When Ag2ICl2 (Immm, No. 71) is calculated with r²SCAN, the bulk modulus B is 21 GPa.

When the W-Os compound WOs3 (P63/mmc, No. 194) is calculated with r²SCAN, the magnetization M is 0.00 Bohr magnetons per atom.

We ran r²SCAN on La2ZnRhO6 (lanthanum zinc rhodium oxide) (P21/c, No. 14) (remark: the magnetic order is undecided) and found that its maximum local magnetic moment is 0.52 μB, its magnetization is 0.09 T and its energy of the lowest non-ferromagnetic order relative to the ferromagnetic state is 1 meV per magnetic atom.

When the (001) surface of Ba3Au2Sn3 (Cmcm) is calculated with r²SCAN, the γ_surf is 0.53 J m-2.

When the Pr-Tb compound PrTb3 (P63/mmc, No. 194) is calculated with r²SCAN, the V/N is 34.0 Å³/atom.

When ZnSb2O6 (P42/mnm) is calculated with Boltzmann equation in the hybrid HSE06, the κC/(κP + κC) at 300 K (phonon BTE, HSE06) is 1.78 %, the anisotropy factor κ_lat(max)/κ_lat(min) at T = 300 K from the BTE with the HSE06 hybrid functional is 1.02, the smallest eigenvalue of the HSE06 κl tensor at 300 K is 19.68 W m-1 K-1, the mode-averaged relative phonon linewidth ⟨Γ/ω⟩ (HSE06 + BTE, 300 K) is 1.03 % and the HSE06-BTE ⟨κl⟩ at 300 K is 19.78 W m-1 K-1.

We ran HSE06 on the Zr-Au-In compound ZrAuIn (F-43m, No. 216) and found that its Nv*K* (electrons, HSE06) is 4.3, its HSE06 electron effective mass along the lightest direction is 0.40 m_0, its effective mass m* of electrons along the axis of largest mass from the HSE06 hybrid functional is 0.40 m_0, its minimum vertical separation between the two lowest conduction bands near the CBM (HSE06) is 1.2 eV, its assured Nv*K* for electrons (HSE06) is 4.3 and its assured electron DOS mass mde calculated with the HSE06 hybrid functional is 1.05 m_0.

We ran Boltzmann equation in r2SCAN+rVV10, with Ga's mass set to 115 on chalcopyrite CuGaTe2 (temperature: 300, mass of: Ga, mass: 115.0) and found that its coherence fraction κC/(κP + κC) at 300 K from r2SCAN BTE calculations with one element's mass modified is 1.36 %, its four-phonon contribution to the total scattering rate of heat-carrying phonons at 300 K with one element's mass modified (BTE, r2SCAN) is 15.3 %, its mean free path above which phonons carry half of the heat at 300 K (Boltzmann transport equation, r²SCAN, altered mass for one element) is 174.6 nm, its r2SCAN phonon thermal conductivity in the a direction at 300 K from Boltzmann transport theory with one element's mass artificially altered is 11.67 W m-1 K-1, its b-axis lattice thermal conductivity at 300 K (BTE, r2SCAN) with the atomic mass of one element changed is 11.67 W m-1 K-1 and its phonon thermal conductivity in the c direction at 300 K from the BTE with r2SCAN force constants and one element assigned a different mass is 12.08 W m-1 K-1.